DFT results

With DFT-LDA, we obtain for SrTiIr intermetallic (P4/nmm) (remark: doubtful: it includes the strain energy of another functional's geometry) a formation energy of -0.5 eV/atom.